DFT results

Sr₈As₂Te₅ (space group R-3m) / r²SCAN+rVV10 / magnetic moment: 0.00 μB per atom
Au₁₄Ba₁₃Sb₁₄ (space group P-3) / DFT (r2SCAN) / magnetic moment: 0.00 μB per atom
Hg₂Ag₃Sc (space group C2/m) / DFT (r2SCAN) / magnetic moment: 0.00 μB per atom
TiO(TeO3) (space group Pnma) / r²SCAN+D4 / magnetic moment: 0.00 μB per atom